At the HSE06 level, BaRhBiO$_{6}$ (P312) shows a calculated energy gap between occupied and unoccupied states of 1.191 eV and a largest single-site spin moment (m$_{max}$) of 1.142 μ_B.
At the r²SCAN level, the (100) surface of TiRhPtAu (I-4m2) (5.9 Å film) shows a surface energy γ of 2.2 J m-2.
According to r²SCAN, Na$_{3}$LiN$_{12}$ (C2/m) has a calculated VBM–CBM gap of 4.4 eV.
According to GGA-PBEsol, copper substituting for palladium in Co$_{2}$Pd (I4/mmm) (dopant: Cu, 20%) has an a of 2.572 Å, a c-axis lattice parameter of 10.59 Å, an average bond length at the dopant site (12 nearest neighbors) of 2.582 Å and a relative change in mean atomic volume of -1.978 %.